Computed values

Ag4 Ti5 (I4/mmm), (001) surface plane | the study of adsorption in HSE06+D4 (starting from r2SCAN's structures) (remark: on one of two sides that nearly tie) | ΔE_Cl* (HSE06+D4) -1.37 eV
Mg2 Zn1 (P63/mmc), (0001) surface plane | the study of adsorption in HSE06+D4 (starting from r2SCAN's structures) | ΔE_Cl* (HSE06+D4) -1.86 eV | energy of adsorption of OH from the D4-corrected HSE06 hybrid functional -1.63 eV | E_ads(Cl) − E_ads(OH) (HSE06+D4) -0.23 eV
Co1 Ni7 Si8 (P-1), (-111) surface plane | the study of adsorption in HSE06+D4 (starting from r2SCAN's structures) | ΔE_Cl* (HSE06+D4) -1.53 eV
Li7 N24 Ti16 (Pmmm), (001) surface plane | the study of adsorption in HSE06+D4 (starting from r2SCAN's structures) | ΔE_Cl* (HSE06+D4) 0.73 eV
η-MgZn2 (P63/mmc), (10-10) surface | the study of adsorption in HSE06+D4 (starting from r2SCAN's structures) | ΔE_Cl* (HSE06+D4) -1.92 eV | energy of adsorption of OH from the D4-corrected HSE06 hybrid functional -1.39 eV | E_ads(Cl) − E_ads(OH) (HSE06+D4) -0.53 eV
Li3 Mg6 N20 Na1 W10 (Pmm2), (010) surface plane | the study of adsorption in HSE06+D4 (starting from r2SCAN's structures) | ΔE_Cl* (HSE06+D4) -1.39 eV
Ta3Cr3C (Fd-3m), (111) surface | the study of adsorption in HSE06+D4 (starting from r2SCAN's structures) | ΔE_Cl* (HSE06+D4) -3.26 eV | energy of adsorption of OH from the D4-corrected HSE06 hybrid functional -2.75 eV | E_ads(Cl) − E_ads(OH) (HSE06+D4) -0.51 eV
Al5 Ga2 Sc2 (P4/mmm), (001) surface plane | the study of adsorption in HSE06+D4 (starting from r2SCAN's structures) | ΔE_Cl* (HSE06+D4) -1.27 eV